[r2SCAN] Co5Pd (P-3m1), on the lattice of Ir5Pd: mean nearest-neighbor separation = 2.672 Å, ⟨d_NN⟩ (Co site, 12-fold coordination) = 2.716 Å